Calculated properties

Compound  Case  Theory  Remark  Result
germanium-doped c-BN (F-43m) (Ge on 6.25% of N sites, 5.3×10²¹ Ge atoms per cm³)  periodic array of neutral dopants, at the undoped r2SCAN lattice, site symmetry -43m, no spin-orbit coupling  TASK on r2SCAN geometries  not checked against measurements; another form is close in energy, and other methods may prefer it; its carriers are neither clearly free nor bound; the valence band edge is ill-defined  calculated centre of gravity of the lowest majority-spin impurity band in the gap above the valence-band edge 1.35 eV; calculated bottom of the lowest majority-spin impurity band in the gap, above the valence band edge 1.15 eV; calculated lowest spin-majority gap impurity band, upper edge above the VBM 2.21 eV; degree of filling of the lowest majority-spin impurity band in the forbidden gap 100 %; germanium share of the lowest majority-spin impurity-derived band in the band gap 37 %; weight on atoms neighboring Ge of the lowest majority-spin impurity band in the band gap 29 %
ZnO (P63mc) with Mn on 1.39% of the Zn sites (5.9×10²⁰ cm⁻³)  periodic array of neutral dopants, at the undoped r2SCAN lattice, no spin-orbit coupling  r2SCAN  not checked against measurements  calculated centre of gravity of the lowest majority-spin impurity band in the gap above the valence-band edge 0.07 eV; calculated bottom of the lowest majority-spin impurity band in the gap, above the valence band edge 0.07 eV; calculated lowest spin-majority gap impurity band, upper edge above the VBM 0.080 eV; degree of filling of the lowest majority-spin impurity band in the forbidden gap 100 %; manganese share of the lowest majority-spin impurity-derived band in the band gap 63 %; weight on atoms neighboring Mn of the lowest majority-spin impurity band in the band gap 16 %
AlN (hexagonal, P63mc) with 6.25% Te occupancy on the N site (3.0×10²¹ cm⁻³)  periodic array of neutral dopants, at the undoped r2SCAN lattice, no spin-orbit coupling  r2SCAN  not checked against measurements; the structure may be peculiar to so small a cell  calculated centre of gravity of the lowest majority-spin impurity band in the gap above the valence-band edge 0.26 eV; calculated bottom of the lowest majority-spin impurity band in the gap, above the valence band edge -0.09 eV; calculated lowest spin-majority gap impurity band, upper edge above the VBM 1.33 eV; degree of filling of the lowest majority-spin impurity band in the forbidden gap 100 %; tellurium share of the lowest majority-spin impurity-derived band in the band gap 43 %; weight on atoms neighboring Te of the lowest majority-spin impurity band in the band gap 8 %